Computed values

| compound | symmetry | theory | work function [eV] |
|---|---|---|---|
| LaMn2Ni3 (20-21) surface | P6/mmm, No. 191 | r²SCAN | 3.47 |